WV3Si3Ge (space group Pm)
functional: DFT-r2SCAN
N(E) within ~0.2 eV of E_F: 0.573 states/eV per atom

tetragonal MnCoAl (space group P4/nmm)
functional: DFT-r2SCAN
N(E) within ~0.2 eV of E_F: 0.644 states/eV per atom
spin polarization ratio near the Fermi energy: -17.08 %
maximum spin magnetic moment on a single atom: 1.647 Bohr magnetons